Computed values

crystal, symmetry, case, theory, remark, result
Hf6NO, P3, -, OFR2, -, N(E) within ~0.4 eV of E_F 0.523 states/eV per atom
Cu4W3NbTi4, P-1, at 5 GPa, HSE12s, -, N(E) within ~0.4 eV of E_F 0.513 states/eV per atom
CoFeSi, Pnma, "+2.4% biaxial strain in the (010) plane, other dimensions held", r²SCAN, -, N(E) within ~0.4 eV of E_F 0.691 states/eV per atom; spin polarization around the Fermi energy -46.86 %; maximum spin magnetic moment on a single atom 2.437 μB
Pu2SOF2, P-4m2, P-4m2 order with 67% unlike pairs, PBEsol, doubtful, N(E) within ~0.4 eV of E_F 1.744 states/eV per atom; spin polarization around the Fermi energy 100 %
LuBaP2O8, P-3m1, +2% biaxial strain in the (0001) plane, optB86b-vdW, -, N(E) within ~0.4 eV of E_F 0.807 states/eV per atom
Ge3Bi2Te6, R3m, -, HSE06, -, N(E) within ~0.4 eV of E_F 0.182 states/eV per atom
TiMo2WSe8, P3m1, +3.6% uniaxial strain along [11-20], BEEF-vdW, -, N(E) within ~0.4 eV of E_F 0.195 states/eV per atom; total energy per atom referenced to zero strain 10.61 meV/atom; uniaxial stress σ (positive in tension) 4.083 GPa
RhScBaO6, P-31c, -3% biaxial strain in the (0001) plane, PBEsol, -, N(E) within ~0.4 eV of E_F 0.701 states/eV per atom; spin polarization around the Fermi energy 10.47 %; maximum spin magnetic moment on a single atom 0.384 μB
W3Cr3C2N4, P3m1, on the lattice of Nb3Cr3C2N4, TPSS, -, N(E) within ~0.4 eV of E_F 0.570 states/eV per atom; spin polarization around the Fermi energy 30.48 %; maximum spin magnetic moment on a single atom 2.754 μB
theta-CuAl2, I4/mcm, -, rSCAN, -, N(E) within ~0.4 eV of E_F 0.319 states/eV per atom
GaMn6ZrSi5, P-6m2, -, optB88-vdW, -, N(E) within ~0.4 eV of E_F 0.751 states/eV per atom; spin polarization around the Fermi energy 27.89 %; maximum spin magnetic moment on a single atom 1.743 μB
Ni8N, P42/mnm, -, PBEsol, -, N(E) within ~0.4 eV of E_F 1.388 states/eV per atom; spin polarization around the Fermi energy -35.62 %; maximum spin magnetic moment on a single atom 0.521 μB